{"formula": "K2Br3", "sg": "R-3c", "case": "at 2 GPa", "xc": "DFT (PBE)", "volume [Å³ per atom]": 32.7}
{"formula": "ScNbSn2", "sg": "Pmn2_1", "xc": "DFT (PBE)", "volume [Å³ per atom]": 22.0}
{"formula": "Zr2C", "sg": "R-3m", "case": "fixed Ti2C cell", "xc": "PET-OMat-S (machine-learned potential)", "remark": "without LO-TO splitting", "highest zone-center phonon frequency [cm⁻¹]": 705}
{"formula": "MnCo2", "sg": "P-3m1", "case": "at 7.5 GPa", "xc": "PW91", "lowest optical phonon at the zone centre (negative if imaginary) [cm⁻¹]": 134.3}
{"formula": "V2SSe3", "sg": "P3m1", "case": "(0001) in-plane biaxial strain of +2%", "xc": "PBE+D3(BJ)", "density of states within about 0.2 eV of the Fermi level [states/eV per atom]": 0.376, "spin polarisation near the Fermi level [%]": -45.67, "largest spin moment on one atom [μB]": 0.853, "energy relative to the unstrained cell [meV/atom]": 7.791, "mean in-plane stress, positive in tension [GPa]": 3.510}
{"formula": "8H-ZnS", "sg": "P6_3mc", "case": "-1.5% uniaxial deformation along [0001]", "xc": "HSE06@PBE", "computed band gap [eV]": 3.17, "observed": "unstrained ZnS (8H, P63mc): band gap = 3.83 eV"}
{"formula": "GaB3N2P2", "sg": "P3m1", "xc": "rev-vdW-DF2", "lattice constant a [Å]": 3.085, "lattice constant c [Å]": 13.38, "density [g/cm³]": 2.893, "mean distance to the nearest neighbour [Å]": 1.781}
{"formula": "FeCu2PtNi4", "sg": "P4mm", "xc": "DFT (PBE)", "density of states within about 0.2 eV of the Fermi level [states/eV per atom]": 0.863, "spin polarisation near the Fermi level [%]": -50.26, "largest spin moment on one atom [μB]": 2.887}